First-principles data

When Ta4CS5(1 0 0) surface (C2/m) (thickness t = 7.3 Å) is calculated with DFT-r2SCAN, the average nearest-neighbor distance ⟨d_NN⟩ is 2.303 Å, the vertical distance between the film's topmost and bottommost nuclei is 5.037 Å and the shortest interatomic distance is 2.041 Å.